Calculated properties

According to HSE06 on r²SCAN geometries, an O atom (bonded to 5 Zn; to 4 Zn without the defect; 3.09 Å from the defect) at an O vacancy with one H 2.5 Å away (charge -1; as H on metal; the missing O was bonded to 1 Ga and 2 Zn; the metals nearest to the vacant site are Zn at 1.3 Å, Ga at 1.7 Å, Ga at 2.8 Å, Zn at 2.9 Å and Zn at 3.4 Å) in amorphous multicomponent oxide with In, Ga and Zn cations in a mole ratio of 1:3:6 (remark: such values missed their lab check; a learned potential made the glass; metals trap two of the electrons, and in HSE06 such forms are almost never as stable as charge +1) has a quadrupole coupling C_Q of ¹⁷O of -1.16 MHz.

According to transition-state theory on HSE06-D3(BJ)//r²SCAN+rVV10 with a CCSD(T) cluster correction, the etch step (*O)3Si(OH) + HF(g) + HF(g) → (*O)2SiF(OH) + *OH + HF(g) (HF breaking the Si-O back bond, with a second HF as the proton's relay) on α-quartz SiO<sub>2</sub> (10-10) slab, vicinal silanol coverage 7.6 nm⁻² (supercell cross-section 1.31 nm²) (remark: r2SCAN+rVV10 missed its lab check on barriers; the products lie above the transition state) has a log10 of the rate constant of crossing the barrier in s⁻¹ (from the adsorbed state, 25 °C) of -23.4, a log10 of the rate constant of crossing the barrier in s⁻¹ (from the adsorbed state, 250 °C) of -8.4 and a log10 of the rate constant of crossing the barrier in s⁻¹ (from the adsorbed state, 600 °C) of -0.5.

At the DFT-PBEsol level, Si diffusion along the coincidence interface of Mo(001) with TiN(001) (8:9 heterointerface supercell, azimuthal angle 45°, misfit strain of -0.7% and -0.7% accommodated in TiN) (remark: the same calculation in r2SCAN missed its lab check; an idealized interface) shows a migration barrier of the pair of substitutional Si and a vacancy on Mo sites (along [010]) of 2.71 eV, a migration barrier of the pair of substitutional Si and a vacancy on Mo sites (along [-100]) of 2.71 eV, a migration barrier of the Si interstitial or interstitialcy (along [010]) of 2.49 eV and a migration barrier of the Si interstitial or interstitialcy (along [-100]) of 2.49 eV.

At the HISS level, a regular Al-O bond near the interface of amorphous Al2O3 on SnO(001) (0.4 Å into the amorphous Al2O3 from interface 1, total charge 0, reaction: Al-O + HF → Al-F + H-O) (remark: one path at one site in one model; the bonds that change differ from those named; an end point may not be fully relaxed; may include a change elsewhere in the stack; more than one step, with one saddle converged; the path dips below its start; HSE06 and r2SCAN have different tops; not checked against measurements) shows a forward barrier of 0.14 eV.